When Bi6O8S [No. 148] is calculated with r2SCANh, the ε_inf is 5.79, the lowest Γ-point optical vibrational wavenumber is 57 cm^-1 and the maximum phonon frequency ω_max at Γ (with NAC) is 648 cm^-1.
We ran r2SCAN+U+rVV10 on Mn3Fe4V6O24 (manganese iron vanadium oxide) [No. 2] and found that its E_form is -2.14 eV/atom.
When Sc4Ni7Si6 [Im-3m] is calculated with r2SCAN meta-GGA, the r2SCAN resistivity of a square wire of width 8 nm at 300 K, including any spin-orbit correction is 135.2 uOhm cm, the Drude relaxation time at 300 K (r2SCAN, with any spin-orbit correction) is 11.5 fs, the phonon contribution to the resistivity at 77 K from Ziman's formula with the r2SCAN functional and any spin-orbit coupling (SOC) correction is 14.18 uOhm cm, the ħω_p (r2SCAN, incl. any SOC correction) is 1.98 eV, the phonon-limited (1/ρ)(dρ/dT) at T = 300 K is 0.380 % per K and the ratio of worst-direction to best-direction resistivity in r2SCAN, after any SOC correction is 1.00.
When ZrTa2N [P4/nmm] is calculated with r2SCAN meta-GGA, the theoretical density is 12.61 g/cm3, the decomposition energy (negative if stable) is 36 meV atom⁻¹, the cohesive energy per atom is 7.51 eV/atom and the DOS(EF) is 0.62 per eV per atom.
We ran DD-r2SCANH with spin-orbit coupling on CaPo [No. 225] and found that its computed Eg is 1.70 eV.
When Sr2AlO3F [No. 129] is calculated with r2SCAN meta-GGA, the computed Eg is 4.07 eV.
When beta-BeO is calculated with full matrix elements in PBEsol, on HSE06's bands, the hole mobility μh (full matrix elements) is 87 cm2/V·s.
When Cd2AuGaSe4 [Cm] is calculated with r2SCAN+rVV10, the magnetic moment per atom is 0.00 μ_B/atom.
When GaTaO4 (gallium tantalum oxide) [No. 30] is calculated with r2SCAN meta-GGA, the magnetic moment per atom is 0.00 μ_B/atom.
When the (2 0 1) surface of Ba3Sc(CO3)F7 [No. 63] is calculated with r2SCAN+rVV10, the surface energy per unit area is 0.65 J m⁻².
We ran derived from first-order quasi-harmonic phonons in HSE06 (with r2SCAN's k-mesh correction) on GaAl2N3 (gallium aluminum nitride) [No. 8] and found that its thermal expansion mismatch (HSE06 mean αL at 300 K vs. 17 × 10⁻⁶/K) is 13.84 ppm/°C.
We ran r2SCAN+rVV10 on Ba3BiN [P63/mmc] and found that its magnetic moment per atom is 0.00 μ_B/atom.
We ran r2SCAN meta-GGA on the (0 0 1) surface of Sr2Al6O11 (strontium aluminum oxide) [No. 58] and found that its surface energy per unit area is 1.74 J m⁻².
We ran r2SCAN meta-GGA on Fe3B2 (iron boride) [No. 127] and found that its theoretical density is 7.11 g/cm3, its decomposition energy (negative if stable) is -2 meV atom⁻¹, its cohesive energy per atom is 5.53 eV/atom and its DOS(EF) is 0.43 per eV per atom.
When the (331) surface of Mg2Si [Fm-3m] is calculated with r2SCAN meta-GGA, the surface energy per unit area is 0.85 J m⁻².
When TmZnAsO [No. 129] is calculated with r2SCAN meta-GGA (remark: 4f levels left out), the computed Eg is 1.55 eV.